Computed values

Compound	Case	Method	Remark	¹⁷O quadrupole coupling constant (C_Q) [MHz]
a-InGaZnO4 model prepared by cooling at 3 K/ps	O atom (bonded to 1 In, 1 Ga and 2 Zn; to 1 Ga and 2 Zn without the defect; 3.95 Å from the defect) at an O vacancy holding one H (charge -1; as H on metal; the missing O was bonded to 3 Ga; nearest metals Ga at 1.9 Å, Ga at 2.4 Å, Ga at 2.5 Å, Ga at 2.7 Å and Zn at 3.4 Å)	HSE06 on r2SCAN geometries	such values missed their lab check; a learned potential made the glass; it may ionize in a larger cell; metals trap two of the electrons, and in HSE06 such forms are almost never as stable as charge +1; the sign means little, as η is near 1	-2.21